Computed values

crystal  space group  system  functional  substitution energy E_sub [eV]
MoIr3  P63/mmc  Fe substituting for Mo, 1 in 6  MACE-MPA-0 (machine-learned potential)  1.15
pyrite-type PtN₂  -  Be replacing Pt (BePt), sublattice concentration 1/8  r2SCAN  0.46
Sb₄Te₃  #12  Sn replacing Sb (SnSb) (site 4 of 4), sublattice concentration 1/24  PET-OMat-S+D3(BJ) (machine-learned potential)  -0.56
Zn₂RhTi₃  #99  Hg replacing Zn (HgZn) (next to 1 Rh, 9 Ti and 4 Zn), sublattice concentration 1/8  PBEsol  0.23